First-principles data

Q: What does DFT-HSE06 give for MnTe (manganese telluride) (Fm-3m) (remark: not the ground state)?
A: The largest atomic spin magnetic moment is 4.484 μB.
In experiments on MnTe (NiAs type, P63/mmc), the ordered moment is 5 μB (for Mn).

Q: What does revPBE give for rock-salt CaS (uniaxial strain ∥ [001]: +1%)?
A: The total energy per atom referenced to zero strain is 0.719 meV/atom and the uniaxial stress (tension positive) is 0.966 GPa.